First-principles data

[PBE] BaO6SnSrZr (No. 47), m/n superlattice, m = 1, n = 1: mean separation ⟨d⟩ between tin and its 6 closest neighbors = 2.083 Å